DFT results

* tin bismuth telluride (SnBiTe3) in R-3: HSE06+D3(BJ) (remark: doubtful: it includes the strain energy of another functional's geometry) ΔHf -0.2 eV per atom
* C3H5F5NNb in Pna21: PET-MAD-S 1.6+D3(BJ) (machine-learned potential) ΔHf -1.4 eV per atom
* Pb2ScNbO6 in C2/m: PBEsol ΔHf -2.4 eV per atom
* ScZrNO2 in Imma: r2SCAN ΔHf -2.9 eV per atom
* titanium molybdenum tin sulfide (TiMoSnS6) in R3: PBEsol (remark: doubtful: it includes the strain energy of another functional's geometry) ΔHf -0.7 eV per atom
* In5GaAs3Sb3 in Pmm2: PET-OMat-S (machine-learned potential) ΔHf -0.2 eV per atom
* intermetallic BaSn in P63/mmc: MACE-MPA-0 (machine-learned potential) ΔHf -0.5 eV per atom
* CaLaY2Te4 in Imma, Imma order with 46% unlike pairs: r2SCAN ΔHf -1.7 eV per atom
* GeSiO3 in Pm-3m: MACE-MPA-0 (machine-learned potential) ΔHf -1.8 eV per atom
* Sb4Al3P6As in R3m: MS-PBEl (remark: doubtful: it includes the strain energy of another functional's geometry) ΔHf -0.1 eV per atom
* ZnInPSe in R3m: RPA@r2SCAN (remark: doubtful: it includes the strain energy of another functional's geometry) ΔHf -0.6 eV per atom
* intermetallic InSc2Ni in P4/mmm: PBEsol ΔHf -0.5 eV per atom
* chromium tin carbide (CrSn4C5) in P3m1: HSE06 (remark: doubtful: it includes the strain energy of another functional's geometry) ΔHf 0.8 eV per atom
* intermetallic Pd12CuSn3 in P4/mmm: r2SCAN (remark: doubtful: it includes the strain energy of another functional's geometry) ΔHf -0.4 eV per atom
* Au3NbS2Se2 in Cmm2: HSE06 ΔHf -0.4 eV per atom
* sodium lanthanum zirconium oxide (NaLaZr2O6) in Pmn21: r2SCAN ΔHf -3.5 eV per atom